Relaxed structures from a DFT study of the reaction Ta-N-H* + Si2Cl6 → Ta-N-Si(SiCl3)Cl2* + HCl (next cycle's ligand exchange; following N-H* + TaCl5 → N-TaCl4* + HCl and then N-TaCl4* + NH3 → N-TaCl3(NH2)* + HCl and then N-TaCl3(NH2)* + NH3 → N-TaCl2(NH2)2* + HCl and then N-TaCl2(NH2)2* + NH3 → N-TaCl(NH2)3* + HCl and then N-TaCl(NH2)3* + NH3 → N-Ta(NH2)4* + HCl; the grafted Ta is bonded to one NH of the surface; SiCl3 = trichlorosilyl) on β-Si3N4(0001) with 6.0 NH2 and 6.0 NH per nm²

They can include metastable forms, forms that only their symmetry keeps from distorting, and reference structures, such as a clean host or a free molecule. Many lattices were held, and may come from another functional. Learned potentials proposed many of the starting structures, and made any amorphous part.

A slab (6 Cl, 52 H, 73 N, 47 Si and 1 Ta atoms), relaxed in r2SCAN+rVV10 with the first 60 atoms held:
179
Lattice="13.1581 0 0 -6.5791 11.3953 0 0 0 27.5" pbc="T T F"
H 10.907 0.976 6
H 6.859 1.361 6
H 1.971 1.461 6
H 4.328 4.775 6
H 0.28 5.159 6
H 8.55 5.26 6
H -2.251 8.573 6
H 6.859 8.958 6
H 1.971 9.058 6
H 4.546 1.866 6.36
H -0.657 2.727 6.36
H 9.268 3.005 6.359
H -2.033 5.664 6.36
H 5.922 6.525 6.36
H 2.69 6.803 6.359
H 4.546 9.463 6.36
H -0.657 10.323 6.36
H -3.89 10.602 6.359
N 8.772 0 7.197
Si 10.487 0.212 7.197
Si 7.731 1.378 7.197
Si 1.52 2.207 7.197
N -0.203 2.392 7.197
N 4.609 2.426 7.197
N 8.752 2.779 7.197
N 2.193 3.798 7.197
Si 3.908 4.011 7.197
Si 1.152 5.177 7.197
Si 8.099 6.006 7.197
N -1.97 6.225 7.197
N 6.376 6.19 7.197
N 2.173 6.577 7.197
N -4.386 7.597 7.197
Si -2.672 7.809 7.197
Si 7.731 8.975 7.197
Si 1.52 9.804 7.197
N -0.203 9.989 7.197
N 4.609 10.023 7.197
N -4.406 10.375 7.197
N 4.386 0 8.649
N 10.985 1.02 8.649
N 1.97 1.372 8.649
N 6.782 1.406 8.649
Si 5.059 1.591 8.649
Si -1.152 2.42 8.649
Si 9.251 3.586 8.649
N -2.193 3.798 8.649
N 4.406 4.818 8.649
N 0.203 5.205 8.649
N 8.549 5.171 8.649
Si -1.52 5.39 8.649
Si 5.427 6.218 8.649
Si 2.672 7.384 8.649
N 4.386 7.597 8.649
N -2.173 8.617 8.649
N 1.97 8.969 8.649
N 6.782 9.003 8.649
Si 5.059 9.188 8.649
Si -1.152 10.017 8.649
Si -3.908 11.183 8.649
N 8.771 -0.001 10.14
Si 10.493 0.201 10.102
Si 7.737 1.392 10.104
Si 1.505 2.209 10.102
N -0.219 2.392 10.092
N 4.617 2.414 10.092
N 8.76 2.792 10.096
N 2.191 3.8 10.13
Si 3.912 3.998 10.1
Si 1.157 5.19 10.102
Si 8.087 6.005 10.103
N -1.963 6.213 10.092
N 6.361 6.19 10.093
N 2.181 6.593 10.096
N -4.385 7.597 10.133
Si -2.664 7.798 10.101
Si 7.738 8.987 10.101
Si 1.506 9.804 10.105
N -0.219 9.988 10.095
N 4.614 10.007 10.095
N -4.401 10.39 10.094
N 4.383 0.001 11.642
N 10.993 1.001 11.554
N 1.95 1.378 11.555
N 6.793 1.424 11.558
Si 5.071 1.587 11.552
Si -1.163 2.411 11.554
Si 9.247 3.599 11.56
N -2.194 3.799 11.641
N 4.411 4.8 11.553
N 0.213 5.227 11.553
N 8.531 5.172 11.557
Si -1.507 5.386 11.553
Si 5.419 6.201 11.554
Si 2.667 7.399 11.557
N -2.165 8.601 11.556
N 1.949 8.974 11.567
N 6.793 9.015 11.554
Si 5.073 9.177 11.551
Si -1.165 10.009 11.555
Si -3.915 11.202 11.554
N 4.386 7.59 11.652
N -0.154 2.438 12.928
N 4.537 2.445 12.929
N 8.765 2.718 12.943
N -2.027 6.249 12.932
N 6.426 6.215 12.933
N 2.179 6.52 12.947
N -0.159 10.039 12.936
N 4.545 10.04 12.924
N -4.405 10.324 12.934
Si 10.493 0.232 13.023
Si 7.717 1.371 13.026
Si 1.535 2.214 13.019
Si 3.894 4.025 13.014
Si 1.134 5.156 13.02
Si 8.12 6.004 13.022
Si -2.686 7.822 13.014
Si 7.725 8.963 13.013
Si 1.532 9.824 13.026
N 8.78 0.008 13.211
N 2.192 3.804 13.175
N -4.389 7.599 13.179
H 4.085 1.814 13.595
H 9.513 2.679 13.639
H -0.496 3.106 13.622
H -2.451 5.615 13.612
H 2.96 6.417 13.603
H 6.083 6.883 13.621
H -3.656 10.292 13.626
H -0.493 10.728 13.614
H 4.241 9.425 13.672
H 1.696 7.92 14.197
N 10.994 1.102 14.414
N 6.673 1.305 14.401
N 2.094 1.384 14.426
H 5.947 2.014 14.391
N 4.342 4.934 14.414
N 0.123 5.088 14.413
N 8.685 5.18 14.423
N -2.227 8.722 14.42
N 6.729 8.908 14.429
H 11.978 1.33 14.464
H -0.555 5.833 14.505
H -1.238 8.912 14.526
N 1.91 8.902 14.455
H 1.768 0.437 14.566
H 8.402 4.222 14.571
H 5.328 5.105 14.56
H 6.133 9.707 14.608
H 10.687 0.669 15.278
H 7.165 1.353 15.286
H 2.017 1.92 15.282
H 3.899 4.621 15.269
H 0.64 4.98 15.278
H 8.662 5.707 15.286
H 4.71 7.994 15.308
H -2.649 8.392 15.279
H 7.246 8.671 15.268
H 2.134 11.36 15.424
N 4.217 8.277 16.148
Ta 2.357 8.88 16.367
N 2.316 10.981 16.356
H -0.199 10.168 16.563
Cl 8.835 2.615 16.765
N 1.649 7.064 16.846
H 4.849 8.249 16.939
H 2.322 6.319 16.982
H -0.544 8.622 17.01
N 0.148 9.362 17.08
H 0.78 6.796 17.288
Cl 5.986 11.042 17.497
Si 9.093 0.711 17.593
H 0.207 9.651 18.056
Cl -1.163 2.753 18.286
Si 11.25 0.849 18.532
Cl 2.997 9.369 18.718
Cl 7.646 0.706 19.074
Cl 11.366 0.436 20.519

A slab (6 Cl, 52 H, 73 N, 47 Si and 1 Ta atoms), relaxed in r2SCAN+rVV10 with the first 60 atoms held:
179
Lattice="13.1581 0 0 -6.5791 11.3953 0 0 0 27.5" pbc="T T F"
H 10.907 0.976 6
H 6.859 1.361 6
H 1.971 1.461 6
H 4.328 4.775 6
H 0.28 5.159 6
H 8.55 5.26 6
H -2.251 8.573 6
H 6.859 8.958 6
H 1.971 9.058 6
H 4.546 1.866 6.36
H -0.657 2.727 6.36
H 9.268 3.005 6.359
H -2.033 5.664 6.36
H 5.922 6.525 6.36
H 2.69 6.803 6.359
H 4.546 9.463 6.36
H -0.657 10.323 6.36
H -3.89 10.602 6.359
N 8.772 0 7.197
Si 10.487 0.212 7.197
Si 7.731 1.378 7.197
Si 1.52 2.207 7.197
N -0.203 2.392 7.197
N 4.609 2.426 7.197
N 8.752 2.779 7.197
N 2.193 3.798 7.197
Si 3.908 4.011 7.197
Si 1.152 5.177 7.197
Si 8.099 6.006 7.197
N -1.97 6.225 7.197
N 6.376 6.19 7.197
N 2.173 6.577 7.197
N -4.386 7.597 7.197
Si -2.672 7.809 7.197
Si 7.731 8.975 7.197
Si 1.52 9.804 7.197
N -0.203 9.989 7.197
N 4.609 10.023 7.197
N -4.406 10.375 7.197
N 4.386 0 8.649
N 10.985 1.02 8.649
N 1.97 1.372 8.649
N 6.782 1.406 8.649
Si 5.059 1.591 8.649
Si -1.152 2.42 8.649
Si 9.251 3.586 8.649
N -2.193 3.798 8.649
N 4.406 4.818 8.649
N 0.203 5.205 8.649
N 8.549 5.171 8.649
Si -1.52 5.39 8.649
Si 5.427 6.218 8.649
Si 2.672 7.384 8.649
N 4.386 7.597 8.649
N -2.173 8.617 8.649
N 1.97 8.969 8.649
N 6.782 9.003 8.649
Si 5.059 9.188 8.649
Si -1.152 10.017 8.649
Si -3.908 11.183 8.649
Si 10.494 0.2 10.105
Si 7.738 1.391 10.104
Si 1.504 2.208 10.102
N -0.22 2.391 10.093
N 4.618 2.415 10.09
N 8.763 2.79 10.095
N 2.192 3.799 10.129
Si 3.912 3.998 10.1
Si 1.159 5.19 10.101
Si 8.086 6.005 10.102
N -1.962 6.213 10.092
N 6.361 6.188 10.093
N 2.18 6.593 10.097
N -4.385 7.597 10.13
Si -2.664 7.798 10.102
Si 7.739 8.986 10.098
Si 1.505 9.801 10.11
N -0.218 9.991 10.094
N 4.614 10.007 10.095
N -4.402 10.389 10.091
N 2.193 11.394 10.144
Si 5.072 1.586 11.548
Si 5.074 9.17 11.548
Si -3.915 11.203 11.549
N 4.381 0.003 11.629
N 10.997 0.999 11.563
N 1.939 1.375 11.557
N 6.796 1.429 11.56
Si -1.162 2.413 11.554
Si 9.253 3.602 11.556
N -2.189 3.803 11.637
N 4.412 4.795 11.556
N 0.217 5.225 11.552
N 8.529 5.17 11.554
Si -1.502 5.39 11.552
Si 5.418 6.199 11.554
Si 2.664 7.399 11.561
N 4.384 7.586 11.644
N -2.162 8.601 11.554
N 1.938 8.971 11.577
N 6.795 9.016 11.551
Si -1.168 10.012 11.551
N -0.167 2.446 12.939
N 4.522 2.432 12.924
N 8.789 2.706 12.934
N 6.425 6.22 12.932
N -2.017 6.251 12.932
N 2.183 6.513 12.949
N 4.534 10.021 12.919
N -0.169 10.059 12.932
N -4.396 10.324 12.927
Si 10.492 0.211 13.021
Si 7.726 1.371 13.024
Si 1.526 2.208 13.022
Si 3.889 4.017 13.013
Si 1.136 5.155 13.021
Si 8.122 6.01 13.016
Si -2.676 7.825 13.018
Si 7.738 8.963 13.004
Si 1.515 9.812 13.048
N 8.778 -0.001 13.215
N 2.187 3.797 13.176
N -4.381 7.598 13.169
H 4.061 1.8 13.583
H -0.478 3.165 13.6
H -2.431 5.618 13.618
H 2.948 6.427 13.623
H 6.081 6.886 13.622
H -3.644 10.284 13.616
H -0.52 10.716 13.63
H 9.502 2.718 13.662
H 4.217 9.405 13.662
H 1.684 7.909 14.194
H 5.928 2.039 14.307
N 2.082 1.374 14.426
N 6.689 1.372 14.404
H 11.956 1.4 14.373
N 4.357 4.898 14.428
N 0.117 5.068 14.408
N 8.682 5.18 14.412
N -2.229 8.726 14.42
N 6.75 8.92 14.418
N 11.028 0.994 14.471
H 5.348 5.089 14.522
H -0.537 5.827 14.547
H -1.248 8.939 14.544
N 1.862 8.891 14.474
H 1.768 0.421 14.553
H 8.371 4.231 14.567
H 6.167 9.728 14.598
H 11.087 0.302 15.217
H 8.881 0.119 15.321
H 7.176 1.566 15.272
H 1.988 1.898 15.288
H 4.001 4.472 15.276
H 0.626 4.878 15.262
H 8.679 5.708 15.275
H 4.778 8.326 15.286
H -2.661 8.42 15.282
H 7.255 8.665 15.259
N 4.296 8.647 16.119
N 2.122 11.212 16.286
H 2.949 6.169 16.432
Ta 2.311 8.756 16.401
H 1.109 11.085 16.373
N 2.179 6.801 16.603
Cl 8.926 2.855 16.736
H -0.399 8.851 16.773
H 4.967 8.71 16.874
H 1.385 6.337 17.02
N 0.478 8.993 17.264
Cl 6.205 11.121 17.299
Si 9.224 0.944 17.51
Cl -0.936 2.875 17.796
Si 11.478 1.009 18.221
H 0.29 9.144 18.246
Cl 3.127 9.502 18.628
Cl 7.945 0.903 19.095
Cl 11.585 0.747 20.227

A slab (6 Cl, 52 H, 73 N, 47 Si and 1 Ta atoms), relaxed in r2SCAN+rVV10 with the first 60 atoms held:
179
Lattice="13.1581 0 0 -6.5791 11.3953 0 0 0 27.5" pbc="T T F"
H 10.907 0.976 6
H 6.859 1.361 6
H 1.971 1.461 6
H 4.328 4.775 6
H 0.28 5.159 6
H 8.55 5.26 6
H -2.251 8.573 6
H 6.859 8.958 6
H 1.971 9.058 6
H 4.546 1.866 6.36
H -0.657 2.727 6.36
H 9.268 3.005 6.359
H -2.033 5.664 6.36
H 5.922 6.525 6.36
H 2.69 6.803 6.359
H 4.546 9.463 6.36
H -0.657 10.323 6.36
H -3.89 10.602 6.359
N 8.772 0 7.197
Si 10.487 0.212 7.197
Si 7.731 1.378 7.197
Si 1.52 2.207 7.197
N -0.203 2.392 7.197
N 4.609 2.426 7.197
N 8.752 2.779 7.197
N 2.193 3.798 7.197
Si 3.908 4.011 7.197
Si 1.152 5.177 7.197
Si 8.099 6.006 7.197
N -1.97 6.225 7.197
N 6.376 6.19 7.197
N 2.173 6.577 7.197
N -4.386 7.597 7.197
Si -2.672 7.809 7.197
Si 7.731 8.975 7.197
Si 1.52 9.804 7.197
N -0.203 9.989 7.197
N 4.609 10.023 7.197
N -4.406 10.375 7.197
N 4.386 0 8.649
N 10.985 1.02 8.649
N 1.97 1.372 8.649
N 6.782 1.406 8.649
Si 5.059 1.591 8.649
Si -1.152 2.42 8.649
Si 9.251 3.586 8.649
N -2.193 3.798 8.649
N 4.406 4.818 8.649
N 0.203 5.205 8.649
N 8.549 5.171 8.649
Si -1.52 5.39 8.649
Si 5.427 6.218 8.649
Si 2.672 7.384 8.649
N 4.386 7.597 8.649
N -2.173 8.617 8.649
N 1.97 8.969 8.649
N 6.782 9.003 8.649
Si 5.059 9.188 8.649
Si -1.152 10.017 8.649
Si -3.908 11.183 8.649
Si 10.493 0.2 10.105
Si 7.738 1.392 10.102
Si 1.504 2.208 10.101
N -0.219 2.387 10.093
N 4.616 2.415 10.09
N 8.762 2.791 10.091
N 2.193 3.799 10.13
Si 3.913 3.999 10.101
Si 1.161 5.189 10.1
Si 8.087 6.007 10.104
N -1.961 6.213 10.09
N 6.361 6.191 10.095
N 2.184 6.592 10.096
N -4.384 7.598 10.135
Si -2.662 7.798 10.107
Si 7.738 8.985 10.102
Si 1.502 9.802 10.106
N -0.222 9.989 10.097
N 4.615 10.007 10.097
N -4.402 10.389 10.094
N 2.191 11.393 10.139
Si 5.071 1.586 11.546
Si 9.261 3.608 11.546
Si -1.5 5.382 11.545
Si -3.92 11.204 11.549
N 4.378 0.002 11.636
N 10.994 0.993 11.562
N 1.943 1.378 11.556
N 6.794 1.435 11.557
Si -1.163 2.402 11.554
N -2.182 3.797 11.624
N 4.413 4.798 11.558
N 0.22 5.226 11.551
N 8.531 5.174 11.556
Si 5.421 6.203 11.557
Si 2.67 7.399 11.556
N -2.161 8.591 11.568
N 1.931 8.967 11.573
N 6.797 9.015 11.559
Si 5.076 9.182 11.556
Si -1.175 10.006 11.553
N 4.387 7.595 11.652
N -0.164 2.421 12.939
N 4.521 2.43 12.925
N 8.804 2.722 12.921
N -2.024 6.233 12.918
N 6.428 6.217 12.936
N 2.199 6.505 12.947
N 4.548 10.045 12.934
N -0.173 10.083 12.94
N -4.408 10.321 12.93
Si 10.477 0.23 13.035
Si 7.742 1.396 13.011
Si 1.527 2.209 13.023
Si 3.891 4.016 13.015
Si 1.135 5.154 13.02
Si 8.125 5.997 13.031
Si -2.675 7.801 13.041
Si 7.73 8.952 13.019
Si 1.518 9.826 13.03
N 8.769 0.007 13.195
N 2.188 3.798 13.177
N -4.385 7.594 13.192
H 4.055 1.795 13.579
H 9.554 2.687 13.613
H -0.506 3.099 13.623
H -2.398 5.6 13.625
H 2.988 6.378 13.588
H 6.071 6.863 13.639
H -0.507 10.806 13.58
H 4.228 9.415 13.663
H -3.693 10.379 13.65
H 1.816 7.865 14.103
H 5.914 2.047 14.273
N 10.927 1.114 14.441
N 2.096 1.383 14.424
N 6.729 1.453 14.4
N 4.352 4.905 14.427
N 0.121 5.089 14.411
N 8.678 5.169 14.43
N 1.883 8.853 14.426
N 6.728 8.941 14.439
H -1.279 9.092 14.4
H 5.344 5.078 14.542
N -2.121 8.535 14.491
H 1.757 0.453 14.621
H 11.903 1.345 14.564
H 8.375 4.221 14.602
H -0.519 5.86 14.554
H 6.196 9.793 14.583
H -2.77 8.979 15.125
H 7.208 1.746 15.246
H 10.517 0.783 15.306
H 2.172 1.931 15.27
H 3.97 4.511 15.28
H 0.638 4.895 15.26
H 8.722 5.709 15.284
H 7.247 8.71 15.28
H 0.597 11.121 15.425
H 4.681 8.755 15.657
N 1.063 10.821 16.286
Ta 2.079 8.879 16.371
N 4.05 9.018 16.409
H 8.292 0.18 16.505
H -0.731 8.556 16.48
Cl -1.93 11.142 16.505
N 1.936 6.943 16.737
H 2.768 6.369 16.793
H 1.125 6.417 17.029
N -0.046 8.813 17.197
H 4.576 9.186 17.259
Cl 8.3 2.38 17.506
Si -0.218 10.599 17.662
H -0.21 8.206 17.995
Si 6.852 1.331 18.646
Cl 5.218 2.59 18.621
Cl 2.276 9.857 18.665
Cl -1.213 10.084 19.525
Cl 7.589 1.343 20.545

A slab (6 Cl, 52 H, 73 N, 47 Si and 1 Ta atoms), relaxed in r2SCAN+rVV10 with the first 60 atoms held:
179
Lattice="13.1581 0 0 -6.5791 11.3953 0 0 0 27.5" pbc="T T F"
H 10.907 0.976 6
H 6.859 1.361 6
H 1.971 1.461 6
H 4.328 4.775 6
H 0.28 5.159 6
H 8.55 5.26 6
H -2.251 8.573 6
H 6.859 8.958 6
H 1.971 9.058 6
H 4.546 1.866 6.36
H -0.657 2.727 6.36
H 9.268 3.005 6.359
H -2.033 5.664 6.36
H 5.922 6.525 6.36
H 2.69 6.803 6.359
H 4.546 9.463 6.36
H -0.657 10.323 6.36
H -3.89 10.602 6.359
N 8.772 0 7.197
Si 10.487 0.212 7.197
Si 7.731 1.378 7.197
Si 1.52 2.207 7.197
N -0.203 2.392 7.197
N 4.609 2.426 7.197
N 8.752 2.779 7.197
N 2.193 3.798 7.197
Si 3.908 4.011 7.197
Si 1.152 5.177 7.197
Si 8.099 6.006 7.197
N -1.97 6.225 7.197
N 6.376 6.19 7.197
N 2.173 6.577 7.197
N -4.386 7.597 7.197
Si -2.672 7.809 7.197
Si 7.731 8.975 7.197
Si 1.52 9.804 7.197
N -0.203 9.989 7.197
N 4.609 10.023 7.197
N -4.406 10.375 7.197
N 4.386 0 8.649
N 10.985 1.02 8.649
N 1.97 1.372 8.649
N 6.782 1.406 8.649
Si 5.059 1.591 8.649
Si -1.152 2.42 8.649
Si 9.251 3.586 8.649
N -2.193 3.798 8.649
N 4.406 4.818 8.649
N 0.203 5.205 8.649
N 8.549 5.171 8.649
Si -1.52 5.39 8.649
Si 5.427 6.218 8.649
Si 2.672 7.384 8.649
N 4.386 7.597 8.649
N -2.173 8.617 8.649
N 1.97 8.969 8.649
N 6.782 9.003 8.649
Si 5.059 9.188 8.649
Si -1.152 10.017 8.649
Si -3.908 11.183 8.649
Si 10.493 0.202 10.104
Si 7.739 1.391 10.102
Si 1.504 2.208 10.102
N -0.22 2.392 10.094
N 4.618 2.414 10.094
N 8.762 2.792 10.096
N 2.192 3.799 10.132
Si 3.914 3.998 10.101
Si 1.158 5.188 10.102
Si 8.087 6.005 10.104
N -1.962 6.212 10.094
N 6.362 6.189 10.094
N 2.183 6.588 10.092
N -4.386 7.596 10.133
Si -2.665 7.798 10.102
Si 7.739 8.987 10.101
Si 1.504 9.803 10.101
N -0.22 9.989 10.094
N 4.617 10.01 10.094
N -4.401 10.39 10.094
N 2.193 11.393 10.134
Si 2.672 7.396 11.549
N 4.383 0.004 11.642
N 10.992 1.002 11.56
N 1.948 1.378 11.557
N 6.798 1.42 11.555
Si 5.08 1.589 11.557
Si -1.163 2.411 11.557
Si 9.247 3.6 11.561
N -2.193 3.802 11.647
N 4.412 4.8 11.555
N 0.216 5.229 11.558
N 8.528 5.173 11.56
Si -1.506 5.389 11.558
Si 5.419 6.203 11.554
N 4.389 7.593 11.642
N -2.17 8.601 11.555
N 1.944 8.963 11.555
N 6.794 9.016 11.554
Si 5.074 9.18 11.55
Si -1.169 10.009 11.553
Si -3.913 11.203 11.554
N -0.155 2.441 12.936
N 4.568 2.454 12.937
N 8.762 2.714 12.94
N 6.423 6.224 12.937
N -2.021 6.256 12.938
N 2.201 6.514 12.943
N -0.167 10.029 12.933
N 4.547 10.04 12.925
N -4.404 10.324 12.933
Si 10.475 0.225 13.024
Si 7.722 1.36 13.024
Si 1.538 2.213 13.02
Si 3.902 4.021 13.018
Si 1.146 5.16 13.02
Si 8.117 6.006 13.025
Si -2.683 7.829 13.022
Si 7.726 8.962 13.012
Si 1.522 9.809 13.01
N 2.197 3.802 13.178
N 8.768 7.598 13.186
N 2.19 11.385 13.187
H 4.166 1.82 13.63
H 9.504 2.673 13.641
H -0.484 3.133 13.612
H -2.441 5.622 13.621
H 2.999 6.389 13.575
H 6.069 6.885 13.628
H 4.207 9.409 13.646
H -3.642 10.273 13.611
H -0.497 10.715 13.616
H 1.851 7.886 14.202
N 10.947 1.094 14.438
N 6.716 1.281 14.417
N 2.099 1.381 14.424
H 11.916 1.393 14.442
N 4.334 4.94 14.417
N 0.144 5.108 14.424
N 8.679 5.173 14.425
N -2.256 8.742 14.419
N 1.948 8.891 14.423
N 6.719 8.948 14.429
H -0.532 5.853 14.529
H 6.162 9.79 14.533
H 1.794 0.426 14.556
H 6.073 2.038 14.598
H 8.394 4.213 14.563
H 5.315 5.131 14.573
H -1.301 9.036 14.568
H 10.769 0.528 15.265
H 7.195 0.974 15.254
H 2.036 1.912 15.283
H 3.866 4.666 15.271
H 0.649 4.952 15.287
H 8.66 5.697 15.289
H -2.727 8.497 15.279
H 7.252 8.776 15.275
H 4.725 9.249 15.884
Ta 2.077 9.349 16.312
N 4.048 9.78 16.425
H 9.161 0.558 16.595
H -0.494 8.648 16.566
N 0.136 9.381 16.876
H 7.617 0.32 17.108
N 1.961 11.3 17.06
H 4.517 10.262 17.181
N 2.319 7.623 17.274
Cl 8.428 3.109 17.438
H 3.23 7.27 17.531
H -0.297 9.89 17.636
H 1.601 7.21 17.853
Cl 11.385 1.609 17.956
Si 9.643 2.227 18.829
Cl 6.6 0.342 19.637
Cl 2.977 10.094 19.949
Si 8.605 0.494 20.026
Cl 10.159 3.716 20.131
Cl 8.7 1.063 21.995

A slab (6 Cl, 52 H, 73 N, 47 Si and 1 Ta atoms), relaxed in r2SCAN+rVV10 with the first 60 atoms held:
179
Lattice="13.1581 0 0 -6.5791 11.3953 0 0 0 27.5" pbc="T T F"
H 10.907 0.976 6
H 6.859 1.361 6
H 1.971 1.461 6
H 4.328 4.775 6
H 0.28 5.159 6
H 8.55 5.26 6
H -2.251 8.573 6
H 6.859 8.958 6
H 1.971 9.058 6
H 4.546 1.866 6.36
H -0.657 2.727 6.36
H 9.268 3.005 6.359
H -2.033 5.664 6.36
H 5.922 6.525 6.36
H 2.69 6.803 6.359
H 4.546 9.463 6.36
H -0.657 10.323 6.36
H -3.89 10.602 6.359
N 8.772 0 7.197
Si 10.487 0.212 7.197
Si 7.731 1.378 7.197
Si 1.52 2.207 7.197
N -0.203 2.392 7.197
N 4.609 2.426 7.197
N 8.752 2.779 7.197
N 2.193 3.798 7.197
Si 3.908 4.011 7.197
Si 1.152 5.177 7.197
Si 8.099 6.006 7.197
N -1.97 6.225 7.197
N 6.376 6.19 7.197
N 2.173 6.577 7.197
N -4.386 7.597 7.197
Si -2.672 7.809 7.197
Si 7.731 8.975 7.197
Si 1.52 9.804 7.197
N -0.203 9.989 7.197
N 4.609 10.023 7.197
N -4.406 10.375 7.197
N 4.386 0 8.649
N 10.985 1.02 8.649
N 1.97 1.372 8.649
N 6.782 1.406 8.649
Si 5.059 1.591 8.649
Si -1.152 2.42 8.649
Si 9.251 3.586 8.649
N -2.193 3.798 8.649
N 4.406 4.818 8.649
N 0.203 5.205 8.649
N 8.549 5.171 8.649
Si -1.52 5.39 8.649
Si 5.427 6.218 8.649
Si 2.672 7.384 8.649
N 4.386 7.597 8.649
N -2.173 8.617 8.649
N 1.97 8.969 8.649
N 6.782 9.003 8.649
Si 5.059 9.188 8.649
Si -1.152 10.017 8.649
Si -3.908 11.183 8.649
N 8.771 0 10.137
Si 10.494 0.202 10.104
Si 7.737 1.392 10.104
Si 1.505 2.207 10.103
N -0.219 2.392 10.095
N 4.62 2.414 10.097
N 8.76 2.791 10.095
N 2.193 3.798 10.129
Si 3.913 3.999 10.102
Si 1.157 5.186 10.102
Si 8.088 6.007 10.101
N -1.961 6.213 10.093
N 6.362 6.19 10.093
N 2.183 6.588 10.092
N -4.385 7.598 10.129
Si -2.664 7.798 10.102
Si 7.74 8.987 10.101
Si 1.505 9.806 10.096
N -0.219 9.99 10.093
N 4.614 10.009 10.095
N -4.4 10.391 10.096
Si 2.675 7.396 11.546
N 1.951 8.967 11.549
N 4.382 0.004 11.65
N 10.993 1.002 11.559
N 1.951 1.379 11.558
N 6.796 1.418 11.561
Si 5.075 1.59 11.561
Si -1.161 2.411 11.558
Si 9.249 3.603 11.557
N -2.191 3.8 11.645
N 4.411 4.803 11.555
N 0.215 5.225 11.556
N 8.534 5.174 11.551
Si -1.507 5.389 11.557
Si 5.425 6.202 11.556
N -2.168 8.603 11.555
N 6.795 9.014 11.553
Si 5.078 9.181 11.551
Si -1.169 10.009 11.551
Si -3.917 11.201 11.56
N 4.391 7.592 11.651
N -0.156 2.428 12.939
N 4.568 2.454 12.947
N 8.764 2.718 12.936
N 6.432 6.214 12.936
N -2.015 6.257 12.936
N 2.187 6.519 12.942
N -0.154 10.037 12.926
N 4.551 10.048 12.924
N -4.415 10.327 12.942
Si 10.487 0.234 13.029
Si 7.727 1.367 13.024
Si 1.538 2.211 13.024
Si 3.899 4.025 13.018
Si 1.137 5.153 13.021
Si 8.13 6.005 13.021
Si -2.682 7.829 13.022
Si 7.72 8.959 13.02
Si 1.538 9.83 12.991
N 8.78 0 13.191
N 2.196 3.801 13.167
N -4.387 7.602 13.173
H 4.133 1.824 13.624
H 9.509 2.688 13.634
H -0.496 3.099 13.63
H -2.441 5.626 13.619
H 2.988 6.385 13.566
H 6.089 6.883 13.625
H -3.662 10.289 13.631
H -0.499 10.718 13.603
H 4.264 9.42 13.667
H 1.698 7.878 14.104
N 10.935 1.106 14.443
N 6.735 1.301 14.444
N 2.111 1.394 14.43
N 4.334 4.951 14.42
N 0.151 5.101 14.43
N 8.72 5.178 14.404
N -2.239 8.727 14.429
N 1.905 8.861 14.395
N 6.707 8.906 14.431
H 11.914 1.345 14.534
H 6.062 2.053 14.539
H 5.331 5.098 14.532
H -0.531 5.839 14.546
H 1.8 0.447 14.595
H 8.397 4.235 14.568
H -1.253 8.878 14.594
H 6.175 9.753 14.603
H 10.597 0.653 15.287
H 7.294 1.225 15.288
H 2.088 1.943 15.28
H 3.955 4.575 15.286
H 0.664 4.949 15.291
H 8.706 5.71 15.266
H -2.705 8.426 15.277
H 7.213 8.667 15.279
H 3.776 6.871 15.776
H 4.704 8.221 15.761
H -0.109 10.638 15.875
N 4.03 7.698 16.328
Ta 2.027 9.061 16.309
N 0.466 10.21 16.597
Cl 6.657 3.988 16.938
N 3.346 10.4 16.962
N 1.346 7.468 17.231
H 4.263 10.186 17.347
H 3.059 11.327 17.252
H 0.38 7.406 17.526
H 0.166 10.55 17.506
H 1.886 6.698 17.619
Cl 8.553 6.52 17.678
Cl 3.607 5.22 17.793
Si 4.854 7.165 17.836
Cl 6.201 8.955 17.763
Si 6.7 5.701 18.088
Cl 3.965 7.768 19.594
Cl 6.733 5.125 20.043
